Computed values

Task: estimate the GAM result for AlLaOTe2 (space group Pca2_1) (remark: doubtful: it includes the strain energy of another functional's geometry).
Answer: energy of formation -1.16 eV/atom

Q: What does MACE-MPA-0 (machine-learned potential) give for AlFe2Si2 (space group P-3m1)?
A: The shear modulus (Hill average) is 74.01 GPa, the Young's modulus (Hill average) is 195.2 GPa, the elastic constant C11 is 277.2 GPa, the elastic constant C12 is 110.0 GPa, the elastic constant C13 is 112.6 GPa and the elastic constant C33 is 422.2 GPa.